Computed values

Crystal & Symmetry & Theory & Result \\
\hline
ScMg5Pd2 & Immm & DFT (r2SCAN) & mean Bader basin volume (Sc) 14.0 Å³; mean Bader basin volume (Mg) 9.4 Å³; mean Bader basin volume (Pd) 42.6 Å³ \\
ScZnAl & P-6m2 & DFT (r2SCAN) & mean Bader basin volume (Sc) 12.1 Å³; mean Bader basin volume (Zn) 24.1 Å³; mean Bader basin volume (Al) 16.7 Å³ \\
EuRuGa & P4/nmm & DFT (r2SCAN) & mean Bader basin volume (Eu) 23.2 Å³; mean Bader basin volume (Ru) 21.2 Å³; mean Bader basin volume (Ga) 21.8 Å³ \\
Tm6Co30P19 & P-6 & DFT (r2SCAN) & mean Bader basin volume (Tm) 12.8 Å³; mean Bader basin volume (Co) 10.3 Å³; mean Bader basin volume (P) 13.7 Å³ \\